Calculated properties

Task: estimate the r2SCAN+rVV10 result for the reaction CoCp2 → C10H9Co* + H* (by C-H scission; CoCp2 = bis(cyclopentadienyl)cobalt) at a full inhibitor layer of bis(dimethylamino)dimethylsilane (bound by SiMe2(NMe2)2 → SiC6H17N2* + ½ H2; 1.9 per nm²) on clean ruthenium (0001) surface (1.57 nm² supercell) (remark: not checked against measurements; the inhibitors move aside, over an unknown barrier).
Answer: ΔE_TS (vs. separated reactants) 0.24 eV, energy barrier with respect to the adsorbed state 0.98 eV, ΔE_TS, inhibited minus uninhibited surface, each at its best site 1.86 eV and energy change of reaction from isolated reactants to adsorbed products -0.71 eV

Task: estimate the transition-state theory on r2SCAN+rVV10 result for the reaction HfCp2Me2 → HfC11H13* + CH3* (HfCp2Me2 = bis(cyclopentadienyl)dimethylhafnium) at a full inhibitor layer of butanethiol (bound by BuSH → C4H9S* + ½ H2; 6.1 per nm²) on bare Cu(111) (1.48 nm² cell, gas at 10 Pa) (remark: not checked against measurements; a surface atom is drawn up, over an unknown barrier; from a constrained structure, not a true saddle; its electronic state is in doubt; with estimated vibrations).
Answer: log10 A (s⁻¹), reaction from the adsorbed state, 250 °C 12.0

Task: estimate the transition-state theory on optB88-vdW//r2SCAN+rVV10 result for tetrakis(dimethylamido)hafnium adsorbed on a full inhibitor layer of (3-aminopropyl)triethoxysilane (bound by APTES + H* → SiC7H18NO2* + C2H6O; 1.7 per nm²) on a-HfO2 with a surface OH coverage of 6.7 per nm² (supercell area 1.19 nm², p_gas = 10 Pa) (remark: not checked against measurements; one patch of a glass that a learned potential made; with estimated vibrations).
Answer: log₁₀ of the equilibrium fractional surface coverage of the undissociated molecule at 250 °C, reactions excluded -4.6

Q: What does rev-vdW-DF2//r2SCAN+rVV10 give for the reaction OMe* + RuO4 → RuO4(OMe)* (bound by one of its O in the place of that OMe) on α-cristobalite SiO2(101) slab terminated with OCH3 at 4.9 groups/nm² (1.63 nm² supercell) (remark: r2SCAN+rVV10 missed its lab check on barriers)?
A: The energy barrier with respect to the adsorbed state is 1.24 eV and the ΔE_TS (vs. separated reactants) is 0.89 eV.

Q: What does optB88-vdW//r2SCAN+rVV10 give for the reaction RuCpEt(CO)2 → RuC9H10O2* (in which its C bonds to the surface's N; RuCpEt(CO)2 = dicarbonyl(cyclopentadienyl)(ethyl)ruthenium) on bare TiN(100) surface (1.16 nm² supercell) (remark: r2SCAN+rVV10 missed its lab check on barriers; the saddle may be that of another motion)?
A: The energy barrier with respect to the adsorbed state is 0.83 eV and the ΔE_TS (vs. separated reactants) is -0.69 eV.

Q: What does r2SCAN+rVV10 give for a full inhibitor layer of 1,2-ethanedithiol (bound by ethanedithiol → C2H5S2* + ½ H2) on clean tungsten (110) surface (1.48 nm² supercell, coverage of 3.4 molecules/nm²) (remark: this method missed its lab check on layers' densities and losses; a denser layer of further products may form)?
A: The mean reaction energy per molecule is -3.44 eV.